First-principles data

Compound	Symmetry	Case	Method	Remark	Surface energy [J/m2]	expt.
FeBC	P63mc	(10-10) surface, 7.1 Å film	PET-OMat-S (machine-learned potential)	doubtful: the cells may differ in a second way, such as a distortion that only some of them made, so their differences needn't come from the stated change	1.86	-
CoAl	R-3m	(10-10) surface, 4.7 Å film	DFT (PBE)	-	1.52	-
ordered W0.5Mo0.5Ge0.5Si1.5	P4mm	(110) slab, 9.1 Å thick layer	DFT (PBE)	doubtful: it includes the strain energy of another functional's geometry	2.05	-
ordered ZnS0.5Se0.5	P3m1	(11-20) slab, 3.9 Å thick layer	r²SCAN+D3(BJ)	-	0.49	-
PdNiInSb	Pmn21	(100) surface, 5.5 Å film	r2SCAN meta-GGA	-	1.07	-
intermetallic Fe5CoNi2	Cmm2	(010) slab, 7.7 Å thick layer	MACE-MPA-0 (machine-learned potential)	-	2.34	-
yttrium scandium indium nitride YSc2In2N5	C2/m	(100) slab, 14.2 Å thick layer	DFT (PBE)	-	1.99	-
wurtzite GaAs	P63mc	(10-10) surface, 10.6 Å film	DFT-LDA	doubtful: it includes the strain energy of another functional's geometry	0.67	GaAs (F-43m): surface energy = 0.73 J/m² (single crystal, (110) face, indentation bend fracture)
karrooite (magnesium dititanate)	-	(001) slab, 10.1 Å thick layer	DFT (PBEsol)	doubtful: it includes the strain energy of another functional's geometry	1.28	-
CuCrSe2 (copper chromium diselenide)	R3m	(11-20) slab, 7.3 Å thick layer	r2SCAN meta-GGA	doubtful: it includes the strain energy of another functional's geometry	0.62	-
ZnHfO3	R3c	(11-20) surface, 10.6 Å film	PET-OMat-S (machine-learned potential)	-	1.25	-
intermetallic TaVRu2	P4/mmm	(110) slab, 4.1 Å thick layer	PET-MAD-S 1.6 (machine-learned potential)	-	2.81	-
ordered Rb0.5K0.5Br0.5I0.5	P4/mmm	(110) slab, 7.1 Å thick layer	DFT (PBE)	-	0.09	-
cubic aluminum phosphide	-	(110) slab, 11.7 Å thick layer	TPSS	doubtful: it includes the strain energy of another functional's geometry	0.92	-
ordered NiGe0.5Si0.5	Pmc2_1	(010) slab, 11.5 Å thick layer	MACE-MPA-0 (machine-learned potential)	-	1.86	-
AuAg3	P63/mmc	(0001) surface, 9.4 Å film	DFT-LDA	doubtful: it includes the strain energy of another functional's geometry	1.15	-
Ni3Al4	C2/m	(001) surface, 4.5 Å film	vdW-DF2	doubtful: it includes the strain energy of another functional's geometry	1.15	-
WGeSi	Cmcm	(001) slab, 7.0 Å thick layer	PET-MAD-S 1.6 (machine-learned potential)	-	1.76	-
ZnSnCTe	R3m	(11-20) surface, 3.8 Å film	revPBE	doubtful: it includes the strain energy of another functional's geometry	0.27	-
ScAlN2	R-3m	(10-10) surface, 5.3 Å film	DFT (PBE)	-	2.76	-
intermetallic YCu2	Imma	(100) slab, 6.4 Å thick layer	DFT (PBEsol)	-	1.51	-
ordered W0.5Mo0.5	Imma	(010) slab, 8.9 Å thick layer	CHGNet 0.3.0 (machine-learned potential)	-	2.03	-
ZrSiC2	R3m	(11-20) slab, 8.2 Å thick layer	DFT (PBEsol)	-	1.45	-
intermetallic TiW6	C2/m	(110) slab, 13.0 Å thick layer	DFT-LDA	doubtful: it includes the strain energy of another functional's geometry	4.10	-
ordered Ga0.5Al1.5O3	R-3	(11-20) slab, 9.7 Å thick layer	PET-MAD-S 1.6 (machine-learned potential)	-	1.78	-
CuPt-ordered Ga0.5Al0.5As	-	(11-20) slab, 16.0 Å thick layer	DFT (PBEsol)	-	0.77	-
LaTaO4 (lanthanum tantalate)	C2/c	(010) slab, 11.4 Å thick layer	r2SCAN meta-GGA	-	1.16	-
intermetallic ZrCrRu2	P4/mmm	(110) slab, 4.5 Å thick layer	RPBE	doubtful: it includes the strain energy of another functional's geometry	1.82	-
intermetallic Ni2Cu5	C2/m	(100) slab, 8.2 Å thick layer	MACE-MPA-0 (machine-learned potential)	-	1.68	-
Ga2AlNAs2	I-4m2	(100) surface, 3.7 Å film	PET-MAD-S 1.6 (machine-learned potential)	-	0.51	-
intermetallic MoAl5	P6_322	(10-10) slab, 4.3 Å thick layer	r²SCAN+rVV10	doubtful: it includes the strain energy of another functional's geometry	2.15	-
rutile vanadium dioxide	P4_2/mnm	(001) slab, 4.3 Å thick layer	r2SCAN meta-GGA	doubtful: it includes the strain energy of another functional's geometry	1.75	-